Computed values

Ta3W2 [No. 139] was studied in r²SCAN, where its lattice constant a equals 3.241 Å and its lattice constant c equals 16.23 Å.

the Sc3Ru2Co(010) surface [No. 65] (film thickness 6.6 Å) was studied in BEEF-vdW, where its work function equals 4.45 eV.

A neutral missing H atom (VH) in CaZnAsH [No. 166] (56-atom supercell, referenced to the pure elements) was studied in r2SCAN+D3(BJ), where its formation energy equals 1.15 eV.

Within DD-RSH-CAM, La5Lu3Si8O28 [No. 1] is found to have a computed band gap of 8.39 eV.

Fe [P6/mmm] was studied in PBEsol, where its lattice constant a equals 3.804 Å, its lattice constant c equals 2.389 Å, its density equals 9.292 g/cm³, its mean distance to the nearest neighbour equals 2.261 Å and its shortest distance between two atoms equals 2.196 Å. As measured, Fe (Im-3m) has a density of 7870 kg/m³, or 7.87 g/cm³ (at STP).

Within PBEsol, KRbCo4Se4 [No. 65] is found to have a mean distance from K to its 20 nearest neighbours of 3.646 Å.

Cd4Te2SSe [Cm] was studied in LAK, where its electron effective mass equals 0.12 m_e.

The (010) surface of CdSn5Se6 [C2/m] (18.8 Å film) was studied in r²SCAN, where its mean distance to the nearest neighbour equals 2.842 Å, its distance between the film's outermost nuclei equals 16.69 Å and its shortest distance between two atoms equals 2.747 Å.

Zr6FeSn2 [No. 189] was studied in r²SCAN, where its density of states within about 0.4 eV of the Fermi level equals 0.982 states/eV per atom.

Within r2SCAN+D4, neutral F in an interstitial position (F_i) in MgZnO2 [No. 10] (supercell of 32 atoms) (remark: doubtful) is found to have a net spin moment of the cell of 0.500 μB and a largest spin moment on one atom of 0.223 μB.

Pt incorporated on the Zn sublattice (PtZn) in ZnTe (zinc telluride) [No. 181] (sublattice concentration 1/12) was studied in HSE06 (remark: doubtful: it includes the strain energy of another functional's geometry), where its substitution energy equals 1.25 eV.

ZnIn7 [Fm-3m] was studied in HISS (remark: doubtful), where its density of states within about 0.4 eV of the Fermi level equals 0.466 states/eV per atom.